DFT results

Compound	Space group	Functional	Result
Ba₃Ga₂O₈Ti	#164	r2SCAN meta-GGA	Ba 5p electron count per atom (filled states) 5.9; mean energy of the filled barium 5p states measured from the valence band edge -10.67 eV; Ga 4s electron count per atom (filled states) 0.5; mean energy of the filled gallium 4s states measured from the valence band edge -5.54 eV; Ga 4p electron count per atom (filled states) 0.8; mean energy of the filled gallium 4p states measured from the valence band edge -3.12 eV
Ir₂MnTa	#139	r2SCAN meta-GGA	Ta 5d electron count per atom (filled states) 3.9; occupied Ta 5d band centre relative to EF -3.62 eV; Mn 3d electron count per atom (filled states) 5.5; occupied Mn 3d band centre relative to EF -3.23 eV; Ir 5d electron count per atom (filled states) 8.0; occupied Ir 5d band centre relative to EF -3.50 eV
Al₂Ge₂Y₃	#71	r2SCAN meta-GGA	Ge 4p electron count per atom (filled states) 3.1; occupied Ge 4p band centre relative to EF -2.68 eV
Bi2CdPtO6	R3	r2SCAN meta-GGA	Bi 6s electron count per atom (filled states) 1.8; mean energy of the filled bismuth 6s states measured from the valence band edge -9.16 eV; Bi 6p electron count per atom (filled states) 1.4; mean energy of the filled bismuth 6p states measured from the valence band edge -4.10 eV; Cd 4d electron count per atom (filled states) 9.9; mean energy of the filled cadmium 4d states measured from the valence band edge -7.56 eV